DFT results

When H_i in cubic boron nitride (space group F-43m) (charge -1, atom: B with 1 H at 1.18 Å and 4 N at 1.57 to 1.98 Å, 1.2 Å from the defect) is calculated with r2SCAN ΔSCF (remark: such values missed their lab check, which had only other elements), the B 1s core-electron binding energy shift (ΔCEBE) relative to the pristine lattice is -1.77 eV, the initial-state contribution to the B 1s core-level shift relative to the perfect crystal is -1.34 eV and the core-hole screening component of the boron 1s XPS chemical shift vs. the defect-free crystal is -0.43 eV.